| Formula | Space group | Case | Theory | Result |
|---|---|---|---|---|
| hexagonal CrMoRu6 intermetallic | P-6m2, hexagonal | - | HSE | electronic density of states near the Fermi level (within about 0.4 eV) 0.809 states/eV per atom; highest Γ-point phonon frequency of the simulation cell 249.8 cm⁻¹; mixing energy relative to CrRu3 and MoRu3 in the P63/mmc structure 20.06 meV/atom |
| tetragonal Ba2LaAu intermetallic | P4mm, tetragonal | (110) surface, slab thickness = 5.5 Å | HSE | calculated energy gap 0.00 eV |